DFT results

We ran HSE06+BSE on Cs₃SO₄F [No. 215] and found that its binding energy of the lowest direct exciton is 1.216 eV and its refractive index at 589 nm with excitons is 1.629.
We ran HSE06+BSE on SiO2 [P6322] (-1.6% uniaxial strain along [11-20]) and found that its binding energy of the lowest direct exciton is 1.385 eV, its reflectance at 589 nm is 4.400 % and its refractive index at 589 nm is 1.531. Experiment gives unstrained SiO2 (amorphous, fused silica) a refractive index of 1.55 (at 200 nm). Experiment gives unstrained SiO2 (α-quartz, P3121) an exciton binding energy of 0.6 eV (single crystal, approximate, absorption edge minus first exciton peak).
When Sr₂TeI₂ [No. 164] is calculated with HSE06+BSE, the binding energy of the lowest direct exciton is 0.580 eV, the energy of the lowest bright exciton is 3.496 eV, the onset of strong absorption (10 per μm) is 3.340 eV, the reflectance at 589 nm is 16.59 % and the refractive index at 589 nm is 2.375.
When KScC2O6 [R-3] (on the lattice of KTlC2O6) is calculated with HSE06+BSE, the binding energy of the lowest direct exciton is 2.210 eV, the energy of the lowest bright exciton is 4.494 eV, the onset of strong absorption (10 per μm) is 4.429 eV, the reflectance at 589 nm is 7.276 % and the refractive index at 589 nm is 1.739.
When ZrMo2O8 [P-3m1] is calculated with HSE06+BSE, the binding energy of the lowest direct exciton is 1.238 eV, the energy of the lowest bright exciton is 3.470 eV and the refractive index at 589 nm with excitons is 2.150.
When C₂H₁₂Ga₂N₂ [No. 14] is calculated with HSE06+BSE, the binding energy of the lowest direct exciton is 1.280 eV, the energy of the lowest bright exciton is 4.960 eV and the refractive index at 589 nm with excitons is 1.811.
When magnesium metagermanate [No. 11] is calculated with HSE06+BSE, the binding energy of the lowest direct exciton is 0.898 eV, the energy of the lowest bright exciton is 4.519 eV and the refractive index at 589 nm with excitons is 1.762. Measurements on MgGeO3 (phase not stated) find a refractive index of 1.741 (at 589 nm, least principal value).
We ran G0W0+BSE on SrHfTeO6 [P312] and found that its binding energy of the lowest direct exciton is 0.994 eV and its refractive index at 589 nm with excitons is 1.862.
When carbon disulfide [No. 136] (at 1.5 gigapascals) is calculated with HSE06+BSE, the binding energy of the lowest direct exciton is 1.503 eV and the energy of the lowest bright exciton is 2.073 eV.
We ran HSE06+BSE on naphthalene (C₁₀H₈) (at 0.5 gigapascals) and found that its binding energy of the lowest direct exciton is 1.249 eV, its energy of the lowest bright exciton is 3.191 eV and its refractive index at 589 nm with excitons is 1.997.
We ran G0W0+BSE on carbon tetrabromide [No. 121] and found that its binding energy of the lowest direct exciton is 2.100 eV, its energy of the lowest bright exciton is 5.317 eV, its reflectance at 589 nm is 6.914 % and its refractive index at 589 nm is 1.714. Experiment gives CBr4 (monoclinic, C2/c) a refractive index of 1.71 (at 589 nm, least principal value).
We ran HSE06+BSE on LiAcFeH6 [P3m1] (-1% uniaxial strain along [0001]) and found that its binding energy of the lowest direct exciton is 0.653 eV.